## AgIn5S4Se4 (P-42m)
r²SCAN results
lowest q = 0 optical phonon frequency ν_opt (minus sign if imaginary): 34.03 cm-1
lattice thermal conductivity at 300 K, averaged over x, y and z: 2.162 W/m-K
phonon thermal conductivity κ_ph in the plane normal to c at 300 K: 2.675 W/m-K
κ_L,c(300 K): 1.137 W/m-K
isotropic average of the lattice thermal conductivity tensor at 300 K in the absence of isotopic disorder: 2.174 W/m-K

## dolomite-type BaB2SnO6, -1.5% biaxial strain parallel to (0001), zero out-of-plane strain
GGA-PBEsol results
lowest q = 0 optical phonon frequency ν_opt (minus sign if imaginary): 90.77 cm-1
average ε_∞: 3.308
orientationally averaged refractive index in the long-wavelength limit: 1.819
extraordinary minus ordinary refractive index: -0.107

## Ti2S (P6_3/mmc), in the Ti2Se lattice
GGA-PBEsol results
lowest q = 0 optical phonon frequency ν_opt (minus sign if imaginary): 100.7 cm-1

## Ag4NiAu (P4/mmm)
HISS results
lowest q = 0 optical phonon frequency ν_opt (minus sign if imaginary): 53.11 cm-1

## CdMgSe2 (Pmc2_1)
SG4 results
lowest q = 0 optical phonon frequency ν_opt (minus sign if imaginary): 33.04 cm-1

## indium nitride (InN) (P-6m2)
r²SCAN results
lowest q = 0 optical phonon frequency ν_opt (minus sign if imaginary): 196.3 cm-1

## Au3Ag4 (Immm), +2.4% strain applied along the [010] axis
GGA-PBEsol results
lowest q = 0 optical phonon frequency ν_opt (minus sign if imaginary): 32.59 cm-1

## NaCdPS4 (I-4)
GGA-PBEsol results
lowest q = 0 optical phonon frequency ν_opt (minus sign if imaginary): 30.04 cm-1
average ε_∞: 4.364
orientationally averaged refractive index in the long-wavelength limit: 2.089
extraordinary minus ordinary refractive index: -0.008

## Si4Ge3Sn (Cm), -3% biaxial strain parallel to (001), zero out-of-plane strain
GGA-PBEsol results
lowest q = 0 optical phonon frequency ν_opt (minus sign if imaginary): -41.77 cm-1

## TiGeO4 (P2_12_12)
r²SCAN results
lowest q = 0 optical phonon frequency ν_opt (minus sign if imaginary): 165.8 cm-1
lattice thermal conductivity at 300 K, averaged over x, y and z: 10.07 W/m-K
isotropic average of the lattice thermal conductivity tensor at 300 K in the absence of isotopic disorder: 10.18 W/m-K

## Li2PbI4 (C2/m)
GGA-PBEsol results
lowest q = 0 optical phonon frequency ν_opt (minus sign if imaginary): 19.27 cm-1
average ε_∞: 4.817
orientationally averaged refractive index in the long-wavelength limit: 2.195

## zinc silicate-III
PET-OMat-S+D3(BJ) (machine-learned potential) results
lowest q = 0 optical phonon frequency ν_opt (minus sign if imaginary): 67.11 cm-1

## Nb9Fe2Ru (C2/m), +2% biaxial strain in the (001) plane
r²SCAN results
lowest q = 0 optical phonon frequency ν_opt (minus sign if imaginary): 101.1 cm-1

## arsenic sulfoiodide (AsSI) (P2_1/m)
PBEsol+D3(BJ) results
lowest q = 0 optical phonon frequency ν_opt (minus sign if imaginary): 70.82 cm-1

## lithium tellurite (Li2TeO3) (P321)
r2SCAN+D3(BJ) results
lowest q = 0 optical phonon frequency ν_opt (minus sign if imaginary): -244.5 cm-1
average ε_∞: 3.456
orientationally averaged refractive index in the long-wavelength limit: 1.859
extraordinary minus ordinary refractive index: -0.133

## CuSnBi (F-43m), 1.5 GPa
GGA-PBEsol results
lowest q = 0 optical phonon frequency ν_opt (minus sign if imaginary): 92.57 cm-1

## copper aluminum diselenide (CuAlSe2) (P4_2/m)
GGA-PBEsol results
lowest q = 0 optical phonon frequency ν_opt (minus sign if imaginary): 35.44 cm-1

## CaZn3O4 (P-4m2)
MACE-MPA-0+D3(BJ) (machine-learned potential) results
lowest q = 0 optical phonon frequency ν_opt (minus sign if imaginary): 77.17 cm-1

## Zr5Ta (P-62m)
GGA-PBEsol results
lowest q = 0 optical phonon frequency ν_opt (minus sign if imaginary): 29.13 cm-1

## Zr2Ti2GeSi (P4mm)
PET-OMat-S (machine-learned potential) results
lowest q = 0 optical phonon frequency ν_opt (minus sign if imaginary): 123.4 cm-1

## WRh2Cu (I4/mmm)
HISS results
lowest q = 0 optical phonon frequency ν_opt (minus sign if imaginary): 139.9 cm-1

## Ga6AlAs7 (R3m)
GGA-PBEsol results
lowest q = 0 optical phonon frequency ν_opt (minus sign if imaginary): 33.90 cm-1
lattice thermal conductivity at 300 K, averaged over x, y and z: 27.76 W/m-K
phonon thermal conductivity κ_ph in the plane normal to c at 300 K: 30.18 W/m-K
κ_L,c(300 K): 22.91 W/m-K
isotropic average of the lattice thermal conductivity tensor at 300 K in the absence of isotopic disorder: 28.19 W/m-K

## orthorhombic cesium lead bromide, -2.4% strain applied along the [100] axis
GGA-PBEsol results
lowest q = 0 optical phonon frequency ν_opt (minus sign if imaginary): 19.07 cm-1
average ε_∞: 4.124
orientationally averaged refractive index in the long-wavelength limit: 2.031

## ZnSc2SnN4 (I-4)
r²SCAN results
lowest q = 0 optical phonon frequency ν_opt (minus sign if imaginary): 156.4 cm-1